Calculations on antimony substituting for titanium (Sb_Ti) in NZP-type BaO24P6Ti4 with the study of a defect (r²SCAN, against HSE06's band edges, with one trapped carrier's self-interaction removed) yield a defect's formation energy in mid-gap, under the growth that favours it of -0.60 eV.